Computed values

Task: estimate the r2SCAN+rVV10 result for the etch step *TaF3 + *F → TaF4(g) (the Ta is an adatom, and takes F from the terrace) on F-covered Ta(110) (0.8 F atoms per nm² on the terrace) (1.23 nm² supercell).
Answer: r(Ta-F) at the TS, bond formed 2.54 Å, Ta-F distance at the transition state, a bond that the reaction breaks, shorter of two 2.31 Å, Ta-F distance at the transition state, a bond that the reaction breaks, longer of two 4.02 Å and lower bound on the barrier's imaginary frequency along the reaction coordinate at the transition state 140 cm⁻¹